Simulation summary

Ra2PbTiO6 (space group Fm-3m) by G0W0 from r2SCAN => calculated G₀W₀ bandgap E_g entering the impact ionisation rates 2.80 eV, G0W0 onset energy for rapid impact ionization by hot holes 7.0 eV, G0W0 quasiparticle lifetime of electrons 15 eV above the conduction band minimum 1.57 fs
Li4ZnGa2 (space group Cmcm) by r²SCAN => magnetization M 0.00 μB/atom
Ga4Se3 (space group Pnnm) by r²SCAN => calculated Kane energy at the minimum direct band gap 1.87 eV
Li1 S1 Tl1 (space group R-3m) by vdW-DF-cx => magnetization M 0.00 μB/atom